{"formula": "ordered Hf0.5Zr0.5O2", "sg": "Pc", "case": "C–Mg defect pair (C_O–Mg_Hf), polar orthorhombic phase, Hf and Zr in alternate (001) planes, charge -1, spin 1/2, on the O site with 2 Hf and 1 Zr at a mean 2.11 Å, about C1 symmetry, nucleus: Hf with 6 O at 2.10 to 2.38 Å and 1 C at 2.21 Å, 2.21 Å from the atom with the most spin", "xc": "DD-PBE0 on HSE06 geometries", "remark": "the isotropic part lacks core polarization", "Hf-177 isotropic HFCC [MHz]": 102, "axial part (A∥ − A_iso)/2 of the ¹⁷⁷Hf hyperfine tensor [MHz]": 8.35}
{"formula": "interstitial Pt impurity in hydrogenated silicon carbonitride dielectric (amorphous SiCN:H, [H] = 39 at.%)", "case": "+2 charge state, Fermi level at the middle of the gap, averaged over supercells using the most stable site in each", "xc": "HSE06 on r2SCAN geometries", "remark": "not checked against measurements; the glass is a bond-switching model; the glass settled further in some cells", "dissolution energy with respect to a free Pt atom [eV]": -1.59}